Computed values

Compound	Symmetry	Case	Theory	Electron deformation potential [eV]
K₂PbIn₂O₆	#12	-	strained cells' levels (r2SCAN, without spin-orbit coupling)	3.2
Cu₂AlBSe₄	#82	-	strained cells' levels (r2SCAN, without spin-orbit coupling)	7.0
In₆MoO₁₂	#148	-	strained cells' levels (r2SCAN, without spin-orbit coupling)	1.4
BaYCuS₃	#63	-	strained cells' levels (r2SCAN, without spin-orbit coupling)	1.9
chalcopyrite AgGaTe₂	-	-	strained cells' levels (r2SCAN, without spin-orbit coupling)	6.3
ZnGa₂GeN₄	#121	-	strained cells' levels (r2SCAN, without spin-orbit coupling)	6.6
MgCN₂	#166	-	strained cells' levels (r2SCAN, without spin-orbit coupling)	3.0
Ag2Ga2Se3S	C2	-	strained cells' levels (r2SCAN, without spin-orbit coupling)	5.9
Zn₂SnGeP₄	#82	-	strained cells' levels (r2SCAN, without spin-orbit coupling)	3.4
ZnSb₂O₆	#136	-	strained cells' levels (r2SCAN, without spin-orbit coupling)	10.0
NaGaW2O8	P2/c	-	strained cells' levels (r2SCAN, without spin-orbit coupling)	1.0
ordered Mg₀.₅Cd₀.₅Te	#122	temperature: 600, bands: hse06, carriers: electrons, doping: 19	strained cells' levels (r2SCAN, without spin-orbit coupling)	4.2
ordered ZnTe₀.₅S₀.₅	#160	-	strained cells' levels (r2SCAN, without spin-orbit coupling)	4.7
Cu2ZnSiTe4	I-4	-	strained cells' levels (r2SCAN, without spin-orbit coupling)	4.1
BaSi2-type BaGe₂	-	-	strained cells' levels (r2SCAN, without spin-orbit coupling)	2.2
CsTlTe₅	#63	-	strained cells' levels (r2SCAN, without spin-orbit coupling)	1.9
MgZn₂Te₃	#9	-	strained cells' levels (r2SCAN, without spin-orbit coupling)	5.9
ordered CdSe₀.₂S₀.₈	#160	-	strained cells' levels (r2SCAN, without spin-orbit coupling)	4.0
Ca₃PbSe₄	#221	-	strained cells' levels (r2SCAN, without spin-orbit coupling)	3.1
Ga₄SnSb₂Te	#82	temperature: 600, bands: hse06, carriers: electrons, doping: 19	strained cells' levels (r2SCAN, without spin-orbit coupling)	5.1
AgInSnSe₄	#82	-	strained cells' levels (r2SCAN, without spin-orbit coupling)	1.9
CdAlSbS	R3m	-	strained cells' levels (r2SCAN, without spin-orbit coupling)	2.7
ordered Cd₀.₈Zn₀.₂Se	#160	-	strained cells' levels (r2SCAN, without spin-orbit coupling)	4.5
BiAlTeO₆	#149	-	strained cells' levels (r2SCAN, without spin-orbit coupling)	6.1
GaS2	P-1	-	strained cells' levels (r2SCAN, without spin-orbit coupling)	3.9
AgMg₂AlSe₄	#121	-	strained cells' levels (r2SCAN, without spin-orbit coupling)	3.8
BiInTe	#62	-	strained cells' levels (r2SCAN, without spin-orbit coupling)	3.6
NaCl-type SrTe	-	-	strained cells' levels (r2SCAN, without spin-orbit coupling)	3.7
ordered Mg₀.₅Zn₀.₅O	#33	temperature: 900, bands: hse06, carriers: electrons, doping: 19	strained cells' levels (r2SCAN, without spin-orbit coupling)	3.2
Cu₂InGaTe₄	#82	-	strained cells' levels (r2SCAN, without spin-orbit coupling)	6.5
Ba₂SrUO₆	#14	-	strained cells' levels (r2SCAN, without spin-orbit coupling)	0.2
Ag₂InAlSe₄	#82	-	strained cells' levels (r2SCAN, without spin-orbit coupling)	4.4